DFT results

r2SCAN+SOC gives a neutral As vacancy (site 3 of 4) in In7P2As4Sb in P1 (42-atom cell, from the pure elements) (remark: doubtful: it includes the strain energy of another functional's geometry) an E_form of 2.9 eV.
PBEsol predicts that a neutral P antisite on the N site (site 2 of 2) in monoclinic In₃NPSb in Cm (36-site supercell, all Δμ = 0 relative to the elemental phases) has an E_form of -1.1 eV.
r2SCAN+rVV10 predicts that a neutral La antisite on the Ni site (6-fold site) in hexagonal Ni₈ZrLaB₂ in P6/mmm (36-site supercell, all Δμ = 0 relative to the elemental phases) has an E_form of 1.4 eV.
LAK predicts that a neutral O vacancy defect (site 5 of 10) in hilgardite-1A (Ca₂H₂B₅O₁₀Cl) in P1 (40-site supercell, all Δμ = 0 relative to the elemental phases) (remark: doubtful: it includes the strain energy of another functional's geometry) has an E_form of 6.3 eV.